DFT results

Va_As^{0} in As2 Ba1 Se6 Te2 [P-1, No. 2] (pure-element reservoirs, 33-atom supercell) was studied in PBEsol (remark: doubtful), where its formation energy equals 0.99 eV.

Within N12, Va_Ge^{0} (10-fold site) in Ge2 Hf1 Si6 Ti3 [C2, No. 5] (pure-element reservoirs, 36-atom supercell) (remark: doubtful: it includes the strain energy of another functional's geometry) is found to have a formation energy of 3.04 eV.